Computed values

Task: estimate the LAK + Boltzmann transport with a constant relaxation time result for orthorhombic CaAg (Cmcm) (r2SCAN-optimized geometry with lattice parameters a < c < b) (remark: the same calculation in r2SCAN missed its lab check on Hall coefficients for a constant mean free path; a component's sign depends on the scattering that is assumed).
Answer: 295 K ordinary Hall coeff. (low field, B along a, − for electrons, + for holes) -0.850 ×10⁻¹⁰ m³/C, low-field ordinary Hall constant at 295 K for a field applied along the b direction (positive if hole-like) -0.666 ×10⁻¹⁰ m³/C, ordinary weak-field Hall coefficient at 295 K with the field along the c axis (negative for electron-like carriers) -0.905 ×10⁻¹⁰ m³/C and 295 K ordinary Hall coeff. (low field, avg. over directions, − for electrons, + for holes) -0.807 ×10⁻¹⁰ m³/C

Q: What does r2SCAN meta-GGA give for the polar Pca2₁ phase of HfO2 with 12.5 cat.% Er and compensating vacancies on 3.12% of O sites (zero stress, single Hf28Er4O62 SQS cell, homogeneous polarization switching with polar and spacer layers interchanged) (remark: the same calculation in r2SCAN+rVV10 missed its lab check; real films switch at far lower fields)?
A: The intrinsic switching field from the maximum slope of the energy path, forward is 9.9 MV/cm and the Ec (intrinsic, max. path slope, backward) is 4.2 MV/cm.

Task: estimate the DFT (PBEsol) result for the band of the bend of CH bonded to two C and Hf (mixed with the rock of CH3 bonded to N; the 2nd highest in wavenumber of 6 such; one mode per cell) at the reacting site after the step Si-H* + HfCp(NMe2)3 → Si-Hf(C5H5)(NMe2)2* + HNMe2 on H-saturated Si(100)-2×1 (two H per dimer, one on each Si) (simulation cell of 1.2 nm²) (remark: not checked against measurements; the product may have lower forms; rough, from few k-points).
Answer: infrared band strength per cell, summed over the two in-plane axes 0.0 km/mol

Q: What does CCSD(T)//ωB97X-D3(BJ) give for the gas-phase dissociation CHClI → CClI + H (remark: not checked against measurements)?
A: The bond dissociation energy (BDE) at 0 K is 3.71 eV.

Task: estimate the rev-vdW-DF2 result for Cu(acac)2 adsorbed on Al-terminated θ-CuAl2(001) precovered with 5.5 C2H5 per nm² (1.83 nm² cell, acac: acetylacetonate) (remark: the surface itself rearranges; it may split as it lands).
Answer: net adsorbate charge (Bader partitioning of the electron density) 0.00 e, change in surface work function after adsorption -0.06 eV and upper end of the adsorbate's harmonic vibrational spectrum 3107 cm-1

Task: estimate the PBE0-D3(BJ)//ωB97X-D3(BJ) result for the gas-phase dissociation Et2O → CH3CHOCH2CH3 + H (parent molecule: diethyl ether) (remark: not checked against measurements).
Answer: bond dissociation energy (BDE) at 0 K 3.82 eV

Task: estimate the HSE06 + transition-state theory with r²SCAN prefactors result for H_i in a-In-Zn-O (In:Zn = 1:3) (153-atom cell, configuration 7) (remark: a learned potential made the glass; the activation energy is too high, to judge by measurements).
Answer: base-10 logarithm of the defect diffusivity in cm²/s at 100 °C in the +1 charge state -18.1, base-10 logarithm of the defect diffusivity in cm²/s at 200 °C in the +1 charge state -14.3, base-10 logarithm of the defect diffusivity in cm²/s at 300 °C in the +1 charge state -11.9 and base-10 logarithm of the defect diffusivity in cm²/s at 400 °C in the +1 charge state -10.2

Task: estimate the LAK on r²SCAN geometries result for an O atom (bonded to 3 Ga and 1 Zn; 3.13 Å from the defect) at an O vacancy (charge +2; the missing O was bonded to 2 Ga and 1 Zn; nearest metals Zn at 2.2 Å, Ga at 2.3 Å, Ga at 2.6 Å, Zn at 3.3 Å and Zn at 3.5 Å) in a-InGaZnO (In:Ga:Zn = 1:2:1) (remark: such values missed their lab check; a learned potential made the glass).
Answer: nuclear quadrupole coupling constant C_Q of ¹⁷O 4.83 MHz

Q: What does PBE0-D3(BJ) give for the gas-phase reaction MoH5 → MoH4 + H (remark: not checked against measurements)?
A: The enthalpy of bond dissociation at 298 K is 202.9 kJ/mol and the ΔS(298 K, 1 bar) for the reaction is 94 J/(mol K).

Q: What does r²SCAN+rVV10 give for rock salt GaN with Si on 12.5% of the cation sites and compensating vacancies on 4.17% of the cation sites (stress-free, one quasi-random Ga40Si6N48 cell) (remark: not checked against measurements)?
A: The unit-cell edge length a is 4.177 Å.

Q: What does r²SCAN+rVV10 give for the reaction B-O + H2O → B-OH + H-O of one molecule with one B-O bond in borophosphosilicate glass with three B and two P to 14 Si (modelled as Si28B6P4O75) (at one 1.36 Å bond picked for a low product, with the attacked B bonded to 3 O, and the leaving O to 1 B and 1 Si at an angle of 149° to the bond) (remark: barely checked against measurements; the glass is a bond-switching model; probably about 0.2 eV too low, to judge by coupled cluster on molecules)?
A: The energy of the activated complex relative to the free gas and the bare glass is 0.62 eV and the ΔE‡ relative to the molecule's lowest minimum beside the bond is 1.23 eV.

Task: estimate the ωB97M-V//ωB97X-D3(BJ) result for the gas-phase dissociation CClBr2I⁻ → CBr2I⁻ + Cl (remark: not checked against measurements).
Answer: dissociation energy at 0 K 2.38 eV